First-principles data

crystal & symmetry & method & conduction-band effective mass [m₀] \\
\hline
MgBeZn$_2$O$_4$ & #121 & rMS-RPBEl & 0.30 \\